Calculations on HfSi-on-HfSi(210) thermal ALD (Si-terminated surface, b < c < a) with HfI₄ in the first half-cycle and SiH₂I₂ in the second (doses: 10 Pa for 2 s then 100 Pa for 10 s, with 5 s purges) with a mean-field microkinetic model on RPBE//rev-vdW-DF2 (worse than guessing on published processes) (remark: this model missed its lab check; some by-products' volatility is assumed; no growth of HfSi; that may be false, as this functional puts deposition too far uphill) yield a net growth per cycle (GPC) of Hf at 100 °C of 0.00 atoms/nm², a net growth per cycle (GPC) of Si at 100 °C of 0.00 atoms/nm², a net growth per cycle (GPC) of Hf at 200 °C of 0.00 atoms/nm², a net growth per cycle (GPC) of Si at 200 °C of 0.00 atoms/nm², a net growth per cycle (GPC) of Hf at 300 °C of 0.00 atoms/nm² and a net growth per cycle (GPC) of Si at 300 °C of 0.00 atoms/nm².
With a mean-field microkinetic model on RPBE//rev-vdW-DF2 (worse than guessing on published processes), we obtain for thermal ALD of HfN on Hf/N-terminated HfN(100) from Hf(N(CH3)2)3Cp, then NH3 (doses: 10 Pa for 2 s then 100 Pa for 10 s, with 5 s purges) (remark: this model missed its lab check; the model lacks some of a nitride's states, so a lack of growth may be false; growth from the precursor alone may be false; the model has no sink for the precursor's carbon, so any that stays limits growth; saturation is unsure, as dense layers rebuild the surface; no growth of HfN; that may be false, as this functional puts deposition too far uphill) a net growth per cycle (GPC) of Hf at 100 °C of 0.00 atoms/nm², a net growth per cycle (GPC) of N at 100 °C of 0.00 atoms/nm², a net growth per cycle (GPC) of Hf at 200 °C of 0.00 atoms/nm², a net growth per cycle (GPC) of N at 200 °C of 0.00 atoms/nm², a net growth per cycle (GPC) of Hf at 300 °C of 0.00 atoms/nm² and a net growth per cycle (GPC) of N at 300 °C of 0.00 atoms/nm².